DFT results

a mean-field microkinetic model on r2SCAN+rVV10//rev-vdW-DF2 (worse than guessing on published processes) gives thermal ALD of Mo on Mo(110) from Mo(PhEt)2, then O2, then NH3 (doses: 10 Pa for 2 s then 100 Pa for 10 s then 100 Pa for 10 s, with 5 s purges, PhEt: ethylbenzene) (remark: this model missed its lab check; the model has no sink for the precursor's carbon, so any that stays limits growth; saturation is unsure, as dense layers rebuild the surface; self-limited growth, with solid MoO2 favoured) a net Mo growth per cycle (400 °C) of 1.0 atoms/nm².